Computed values

DFT-PBE run on rhombohedral As1 Li2 P1 Zn2 [R3m, no. 160], silicon-for-phosphorus substitution, +1.2% biaxial strain in the (0001) plane (cubic {111}), 1 in 4 substituted finished: theoretical maximum gap around the Fermi energy = 0.587 eV, theoretical electronic gap between occupied and empty levels = 0.000 eV
HSE06@PBE run on orthorhombic Ge1 O8 Sn3 [Pmmm, no. 47] finished: theoretical maximum gap around the Fermi energy = 2.612 eV, theoretical electronic gap between occupied and empty levels = 2.612 eV
optB88-vdW run on CaF2 [Fm-3m], S substituting for F, 1 in 16 finished: theoretical maximum gap around the Fermi energy = 4.244 eV, theoretical electronic gap between occupied and empty levels = 0.677 eV; vs observed: undoped CaF2 (fluorite, Fm-3m): band gap 12.0 eV
PBE0 run on GeSi2N4 [Imma], neutral Ge vacancy, 28-atom cell finished: theoretical maximum gap around the Fermi energy = 0.443 eV, theoretical electronic gap between occupied and empty levels = 0.000 eV, total spin moment ms of the cell = 3.999 μB, largest on-site spin moment = 0.485 μB
revPBE+D3(BJ) run on In2Ga2SSe3 [P3m1], neutral S-on-Se antisite (site 1 of 3), under -0.5% of biaxial strain in the (0001) plane, 32-atom cell finished: theoretical maximum gap around the Fermi energy = 0.624 eV, theoretical electronic gap between occupied and empty levels = 0.624 eV
DFT-PBEsol run on trigonal B2 P1 Sb1 [P3m1, no. 156] finished: theoretical maximum gap around the Fermi energy = 0.309 eV, theoretical electronic gap between occupied and empty levels = 0.309 eV
DFT-PBEsol run on S4 Se2 Sn3, neutral selenium-on-sulfur antisite defect (site 3 of 4) in a sheet, calculated in a cell of 27 atoms finished: theoretical maximum gap around the Fermi energy = 0.960 eV, theoretical electronic gap between occupied and empty levels = 0.960 eV
r2SCAN+rVV10 run on rhombohedral Al2 La1 O6 Y1 [R32, no. 155], lead-for-aluminum substitution, 1 of 8 replaced finished: theoretical maximum gap around the Fermi energy = 2.294 eV, theoretical electronic gap between occupied and empty levels = 0.532 eV
HSE06@PBE run on trigonal Mg1 Te2 Zn1 [P3m1, no. 156] finished: theoretical maximum gap around the Fermi energy = 2.177 eV, theoretical electronic gap between occupied and empty levels = 2.177 eV
PBEsol0 run on monoclinic As2 Ga3 Sb1 [Cm, no. 8], neutral antimony-on-arsenic antisite defect, calculated in a cell of 30 atoms finished: theoretical maximum gap around the Fermi energy = 1.417 eV, theoretical electronic gap between occupied and empty levels = 1.417 eV
DFT (LDA) run on tetragonal Ge1 O8 Si1 Zr2 [I-4, no. 82], neutral oxygen vacancy (next to 1 Si), calculated in a cell of 24 atoms finished: theoretical maximum gap around the Fermi energy = 1.917 eV, theoretical electronic gap between occupied and empty levels = 1.917 eV
r2SCAN+D3(BJ)-ATM run on monoclinic O14 Os3 Sn15 [Cm, no. 8], neutral interstitial copper atom, calculated in a cell of 32 atoms finished: theoretical maximum gap around the Fermi energy = 1.713 eV, theoretical electronic gap between occupied and empty levels = 0.000 eV